First-principles data

[PBE0] BaSr3O3 (space group Imm2), -1% biaxial strain in the (001) plane: calculated smallest direct gap = 1.269 eV
[vdW-DF2] Sr2CaGa2P4 (space group P1, No. 1), +1.5% uniaxial strain along [100]: calculated smallest direct gap = 1.218 eV
[rVV10] C2H10N2S5 (space group P21212, No. 18): calculated smallest direct gap = 1.124 eV
[GW (G0W0 from PBE)] cubic CsPbCl3 (space group Pm-3m): calculated smallest direct gap = 3.429 eV
[HSE06 hybrid DFT] Cs2Li4Ac2BiSb3 (space group Cm, No. 8): calculated smallest direct gap = 1.266 eV
[GLLB-SC] Al2SSe2 (space group Cc, No. 9), +1% uniaxial strain along [001], other dimensions held: calculated smallest direct gap = 4.789 eV
[BEEF-vdW] LuF3 (space group P63/mmc, No. 194): calculated smallest direct gap = 7.741 eV
[HSE06 hybrid DFT] YScAl2N4 (space group I-4m2, No. 119): calculated smallest direct gap = 2.119 eV, hole effective mass mh* harmonically averaged over directions = 0.424 m_0
[TPSS] Ba4AsI5 (space group Immm): calculated smallest direct gap = 1.639 eV
[HSE06 hybrid DFT] HfSn2O6 (space group P-31m): calculated smallest direct gap = 4.729 eV
[HSE06 hybrid DFT] Ge3SiC4 (space group P-6m2, No. 187): calculated smallest direct gap = 2.261 eV
[B1WC] Cd2Hg2ZnSe5 (space group I-4m2, No. 119), +2% uniaxial strain along [001]: calculated smallest direct gap = 0.616 eV